Calculated properties

HSE06 ΔSCF on r2SCAN+rVV10 geometries gives an Al atom (in C2H6Al; bonded to 2 C, and to 2 O of the surface) of the adsorbed product of the step O-SiMe3* + AlMe3 → O-AlMe2* + SiMe4 (earlier: SiMe3(NMe2) binds at O-H and loses NMe2 as HNMe2) on surface-hydroxylated (0001) α-Al<sub>2</sub>O<sub>3</sub> (areal density of bridging OH = 15.3 nm⁻²) (coverage = 0.73/nm2) (remark: its lab check passed, but had no case like this; its calibration, in a metal, may not carry over; the product may have lower forms) an Al 2p3/2 BE (vs. E<sub>vac</sub> of the adsorbate-free surface, one-point calibration to experiment) of 77.16 eV.